Calculated properties

Task: estimate the r2SCAN result for AuPO4 (space group C2/c).
Answer: static dielectric constant 6

Q: What does PBEsol give for rhombohedral RaSrSeTe (space group R3m, no. 160)?
A: The static dielectric constant is 13.